Computed values

the elementary step Al(CH3CH(CH2)CH3)2* + CoCl2* → Al(CH3CH(CH2)CH3)2Cl* + CoCl* on CoAl(110) with mixed Al/Co termination was studied in optB88-vdW//rev-vdW-DF2 (remark: the same calculation in rev-vdW-DF2 missed its lab check; the program warned about an electronic state; the barrier may be too low, as DFT didn't follow the whole path), where its activation barrier from the separately adsorbed reactants equals 0.36 eV.
Within r2SCAN+rVV10, originally adsorbate-free amorphous InGaZnO4 following an uptake of 0.9 HBr per nm² (cell area 1.16 nm²) (remark: one patch of a glass that a learned potential made) is found to have a shift of the vacuum level from the unmodified surface (against the potential deep in the slab) of -0.13 eV.
The reaction MoO2Cl2 → MoOCl2* + O* at a full inhibitor layer of 3-hexyne (bound by hexyne → C6H9* + ½ H2; 3.4 per nm²) on W (110), bare (1.48 nm² slab cell, gas phase at 10 Pa) was studied in transition-state theory on optB88-vdW//r2SCAN+rVV10 (remark: not checked against measurements; from a constrained structure, not a true saddle; the top may be a constrained point on the way into the layer; with estimated vibrations), where its Arrhenius activation energy of the reaction from the adsorbed state (400 °C) equals 0.58 eV, its log10 of the rate constant of the reaction from the adsorbed state in s⁻¹ (400 °C) equals 7.7, its log10 of the reverse rate constant in s⁻¹ (400 °C) equals -7.3 and its log10 of the reaction probability per collision (400 °C) equals -4.8.
Within r2SCAN-D4//PBE0-D3(BJ), the gas-phase reaction PHCl2 → PCl2 + H is found to have a bond dissociation enthalpy at 298 K of 287.1 kJ/mol.
A Sn atom (in a molecule with no bond to the surface; bonded to 4 N) of intact adsorbed Sn(NMe2)4 on α-cristobalite SiO2(101) surface with 4.9 single silanol groups per nm² (adsorbate coverage of 0.61 per nm²) was studied in PBEsol ΔSCF on r2SCAN+rVV10 geometries (remark: its lab check passed, but had no case like this; its calibration, in a metal, may not carry over), where its core-level Sn 3d5/2 binding energy (from the vacuum level of the adsorbate-free surface, calibrated to one measured line) equals 492.57 eV.
Within ωB97M-V//ωB97X-D3(BJ), the gas-phase dissociation SiF3(OSiMe3)⁻ → SiF2(OSiMe3)⁻ + F (remark: not checked against measurements; the ion is at best metastable; a dipole-bound anion wouldn't show in this basis) is found to have a dissociation energy at 0 K of 4.18 eV.
Pb on Al's site in CuAu-ordered GaAlAs2 (P-4m2) (an ordered alloy) was studied in HSE06 hybrid DFT (remark: a charge may not be stable; this method missed its lab check), where its lowest stable charge equals -1 e.
Within RPBE, pseudomorphic Zr/TiN(100) with a clean substrate surface (remark: the same calculation in r2SCAN+rVV10 missed its lab check on wetting) is found to have an energy per atom to add monolayer 1 from the unstrained bulk metal (negative if it wets) of 0.17 eV, an energy per atom to add monolayer 2 from the unstrained bulk metal of 0.10 eV, an energy per atom to add monolayer 3 from the unstrained bulk metal of 0.03 eV, a change in surface energy from the first monolayer, against the bulk metal of 0.31 J/m² and a binding energy per atom of the first monolayer against free atoms (positive if bound) of 5.49 eV.